compound, symmetry, system, theory, remark, result
amorphous-phase LaAlO3, -, "reaction La-O + CH3OH → La-OCH3 + H-O of one molecule with one La-O bond, at one 2.64 Å bond picked as typical, with the attacked La bonded to 7 O, and the leaving O to 2 Al and 1 La at angles of 92° and 113° to the bond", PBE0-D3(BJ) on r²SCAN+rVV10 geometries, "barely checked against measurements; a learned potential made the glass; other bonds change too; probably about 0.2 eV too low, to judge by coupled cluster on molecules; the search is unsure in glasses with a metal; the attacked bond doesn't fully break", transition-state energy (relative to the free gas and the empty glass) 2.09 eV; activation barrier (from the molecule's lowest state beside the bond) 0.46 eV
amorphous InGaZnO4 with a surface OH density of 6.9 nm⁻², -, "band of the Ga-O stretch of O bonded to Ga and W (mixed with the W-O stretch of O bonded to Ga and W; one mode per cell) at the reacting site after the step O-WF5* + H2O → O-WF4(OH)* + HF (earlier: WF6 binds at O-H and loses F as HF), 1.2 nm² cell", rev-vdW-DF2, "not checked against measurements; one small patch, and a learned potential made the glass; the product may have lower forms; less sure, as it couples to atoms that were held", "infrared intensity (per cell, field normal to the surface) 14 km/mol"
the reaction ScCp3* → Sc(cyclo[CCHCHCHCH])Cp2* + H* on Al/Sc-terminated Al3Sc(111) precovered with 6.9 CH3 per nm², -, 2.03 nm² cell, harmonic transition-state theory on RPBE//rev-vdW-DF2, "the surface itself rearranges; the layer rearranges into a higher form than its reference, and a lower one may exist; may be too fast, as any rise to the separated fragments isn't counted; the reactant is unbound in this method, so this means little", log10 of the forward rate constant in s⁻¹ (200 °C) -11.5; log10 of the forward rate constant in s⁻¹ (300 °C) -7.5; log10 of the forward rate constant in s⁻¹ (400 °C) -4.6
NW, "Pm-3m, no. 221", "sodium impurity atoms dissolved, rich limits set by the pure elements or spontaneous vacancies, ignoring other compounds", RPBE on r²SCAN geometries, not checked against measurements, "equilibrium activation energy of diffusion as an interstitial, from its most stable site (W-rich) 6.49 eV; equilibrium activation energy of diffusion as an interstitial, from its most stable site (N-rich) 6.49 eV"
m-O2Zr, -, "complex formed by Zr-site Ga and Zr-site Si, charge 0, spin 1/2, about C1 symmetry, nucleus: Zr with 7 O at 2.04 to 2.36 Å, 2.16 Å from the atom with the most spin", PBEsol on HSE06 geometries, "a lower, rearranged state exists", quadrupole coupling eQVzz/h of ⁹¹Zr 27.9 MHz; net spin on the atom (in its Voronoi cell) -0.003 electrons
the reaction MoOCl4* → MoCl4* + O* on Mo(110) precovered with 14.3 Al per nm², -, 1.12 nm² cell, rev-vdW-DF2, this method missed its lab check on clean surfaces' barriers; the saddle has no imaginary mode on a rigid slab, "energy of the transition state relative to the gas-phase reactant -3.78 eV; energy of the transition state less that on the clean surface, both relative to the gas 2.14 eV"
NV, "P-6m2, no. 187", Cd in an interstitial position, DFT-r2SCAN, not checked against measurements; a structure wasn't relaxed in its final electronic state; it pushes an atom of V off its site, solution energy (against bulk Cd) 15.97 eV
reaction Ni(dmap)2* → Ni(dmap)* + dmap* on Al/Ni-terminated NiAl(110) precovered with 4.9 C2H5 per nm², -, "1.64 nm² cell, dmap: 1-dimethylamino-2-propoxide", harmonic transition-state theory on optB88-vdW//rev-vdW-DF2, "the same calculation in rev-vdW-DF2 missed its lab check on clean surfaces' barriers; the layer rearranges into a higher form than its reference, and a lower one may exist; any barrier to entering the layer is left out; the saddle is mainly another motion than the bond's breaking; may be too fast, as any rise to the separated fragments isn't counted; DFT didn't follow the whole path", "log10 of the reaction probability per collision from the gas (300 °C, if the layer doesn't block it) -3.7"
amorphous InZnO_x (In/Zn = 5/1), -, "In atom (neighbours O at 2.11, 2.16, 2.19 and 2.24 Å; H at 1.78 Å; nearest metal In at 3.17 Å; 1.78 Å from the defect) at an O vacancy holding two H (charge +2; as one H on metal and a hydroxyl; the missing O was bonded to 3 In; nearest metals In at 2.0 Å, In at 2.3 Å, In at 2.7 Å, Zn at 2.8 Å and In at 3.5 Å)", DFT-r2SCAN, "not checked against measurements; a learned potential made the glass; without the cell's charged background, about 0.2 eV higher per unit of positive charge; with the core hole its sign may differ", initial-state In 1s binding-energy shift (relative to its element's mean in the defect-free film) 0.53 eV; initial-state In 1s binding-energy shift (relative to the same atom without the defect) 0.47 eV
zircon-type O4SiZr, -, Zr-site Au, DFT-r2SCAN, -, "distance from the Au atom to its nearest neighbour, O (charge -1) 2.05 Å; displacement of the Au atom from the lattice site (charge -1) 0.09 Å; distance from the Au atom to its nearest neighbour, O (charge -2) 2.18 Å; displacement of the Au atom from the lattice site (charge -2) 0.00 Å; distance from the Au atom to its nearest neighbour, O (charge -3) 2.28 Å; displacement of the Au atom from the lattice site (charge -3) 0.01 Å"
amorphous GaZnO_x (Ga/Zn = 1/5), -, "Zn atom (bonded to 4 O; to 3 O without the defect; 2.67 Å from the defect) at interstitial H (charge -1; as a hydroxyl; nearest metals Zn at 2.4 Å, Ga at 2.4 Å, Zn at 2.5 Å, Zn at 2.7 Å and Zn at 2.7 Å)", DFT-r2SCAN, "not checked against measurements; a learned potential made the glass; metals trap two of the electrons, and in HSE06 such forms are almost never as stable as charge +1; includes a lasting rearrangement of the glass; without the cell's charged background, about 0.2 eV higher per unit of positive charge; with the core hole its sign may differ", initial-state Zn 1s binding-energy shift (relative to its element's mean in the defect-free film) -0.14 eV; initial-state Zn 1s binding-energy shift (relative to the same atom without the defect) -0.94 eV
reaction of Ta(CH3)(OH)2Cl2 with H2O to form Ta(OH)3Cl2 and CH4 in the gas phase, -, -, ωB97X-D3(BJ), -, Ta-C distance (reacting bond in the first reactant) 2.12 Å; Ta-C Mayer bond order (reacting bond in the first reactant) 1.12; Hirshfeld charge on the Ta in the first reactant 0.73 e; H-O distance (reacting bond in the second reactant) 0.96 Å; H-O Mayer bond order (reacting bond in the second reactant) 1.00
a-InGaZnO (In:Ga:Zn = 4:1:1), -, "O atom (neighbours Zn at 1.90 Å (which has 4 O), Zn at 1.94 Å (4 O), In at 2.07 Å (5 O)), defect-free, quenched sample 6, 1 eV broadening, energy scale calibrated to ZnO's measured peak", LAK with a full core hole on r²SCAN geometries, not checked against measurements; a learned potential made the glass, peak cross-section of the O K-edge absorption (1st of 3 peaks) 0.86 Mb; peak cross-section of the O K-edge absorption (2nd of 3 peaks) 0.84 Mb; peak cross-section of the O K-edge absorption (3rd of 3 peaks) 0.46 Mb
alpha-quartz GeO2, P3121, "interstitial Al, in the lowest form on its migration path", DFT-PBEsol, a rival form or path lies close; not checked against measurements, "lowest principal value of the elastic dipole (positive if it expands the crystal) (charge +3, Fermi level at the valence band top) -1.2 eV; middle principal value of the elastic dipole (positive if it expands the crystal) (charge +3, Fermi level at the valence band top) -0.1 eV; highest principal value of the elastic dipole (positive if it expands the crystal) (charge +3, Fermi level at the valence band top) 3.1 eV"
tetragonal (P4mm) KNbO3(001) sandwiched between LaO-terminated LaNiO3(001) electrodes under short-circuit conditions, -, "17 cation planes thick, ending in NbO2, cubic perovskite LaNiO3 strained to fit the film, started as one domain, polarity named as it started", PBEsol on r²SCAN+rVV10 geometries, "the same calculation in HSE06 missed its lab check; the film split into two opposed domains, so its polarization and field are only means; sensitive to the k-mesh; carriers spilled into the film in r2SCAN+rVV10, so barriers and fields reflect a pinned band edge, not the interface; rough, as the potential in the film isn't linear", electron barrier (interface that the polarization points away from) -0.36 eV; electron barrier (interface that the polarization points toward) -0.40 eV; hole barrier (interface that the polarization points away from) 1.89 eV; hole barrier (interface that the polarization points toward) 1.94 eV
α-cristobalite SiO2(101) with 4.9 single silanols per nm², -, "band of the umbrella of CH3 bonded to N (6 modes per cell) at the reacting site after the step O-H* + Mo(NMe2)4 → O-Mo(NMe2)3* + HNMe2, 1.6 nm² cell", DFT-PBEsol, not checked against measurements; the product may have lower forms, "infrared intensity (per cell, field normal to the surface) 2.0 km/mol"
H-passivated Si(100)-2×1 surface made up of H–Si–Si–H dimers, -, "band of the symmetric N-C stretch of CH3 bonded to N (2 modes per cell) at the reacting site after the step Si-H* + HfCp(NMe2)3 → Si-Hf(C5H5)(NMe2)2* + HNMe2, 1.2 nm² cell", r²SCAN+rVV10, the product may have lower forms, harmonic wavenumber (intensity-weighted mean) 956 cm-1; harmonic wavenumber with D in place of H 829 cm-1
gaseous TiCl4(thf), -, name: tetrachloro(tetrahydrofuran)titanium, ωB97M-V//ωB97X-D3(BJ), -, change in the cation's energy on relaxing from the neutral's geometry -1.13 eV; change in the anion's energy on relaxing from the neutral's geometry -0.54 eV
one W adatom at the triangular-microfaceted B step of the Re(0001) surface, -, -, DFT-PBEsol, the same calculation in r2SCAN+rVV10 missed its lab check on metal adatoms, "adsorption energy at the step's foot, from the free atom (negative if bound) -8.282 eV"
MoP, "P-6m2, no. 187", "Be diffusion by exchange with a vacancy, on Mo's site, paired with a vacancy of Mo", PBEsol on r²SCAN geometries, the same calculation in r2SCAN missed its lab check; a structure wasn't relaxed in its final electronic state; an upper bound, activation energy of diffusion at a fixed vacancy concentration 3.74 eV
"bare θ-TaN(0001), ending in Ta", -, "surface Ta atom (bonded to 3 N, and to 2 O of the adsorbate; level with the adsorbate-free surface's top heavy atom; one of 3 alike) beside reacted RuO4 (split into Ru (on Ta) and 4 × O (on Ta)), coverage 1.12 per nm²", RPBE ΔSCF on r²SCAN+rVV10 geometries, "its lab check passed, but had no case like this; the surface is metastable, as it has a lower form; other products may be lower", core-level Ta 4f7/2 binding-energy shift (relative to the substrate's own line) -0.18 eV
AlN, -, "complex formed by Al-site Si and Al-site Y, charge -1", DFT-r2SCAN, -, Bader charge of N (one atom 3.3 Å from the defect's centre) -2.40 e; Bader charge of Al (one atom 3.4 Å from the defect's centre) 2.40 e; Bader charge of N (one atom 3.4 Å from the defect's centre) -2.31 e; Bader charge of Al (mean over 2 atoms 3.5 Å from the defect's centre) 2.40 e; Bader charge of N (one atom 3.5 Å from the defect's centre) -2.31 e; Bader charge of Al (one atom 4.0 Å from the defect's centre) 2.39 e
the reaction SiHN(CH3)2* → N(CH3)2* + SiH* on Co/Si-terminated CoSi2(110), -, -, optB88-vdW//rev-vdW-DF2, the same calculation in rev-vdW-DF2 missed its lab check, activation barrier from the adsorbed reactant 0.58 eV
hydroxylated m-HfO2(-111) with 2.3 terminal and 2.3 bridging OH groups per nm², -, "band of the bend of OH bonded to two Hf (the 2nd highest in wavenumber of 4 such; one mode per cell) at the reacting site after the step O-H* + SiCl4 → O-SiCl3* + HCl, 1.3 nm² cell", DFT-PBEsol, such values missed their lab check in r2SCAN+rVV10; the product may have lower forms, harmonic wavenumber 1020 cm-1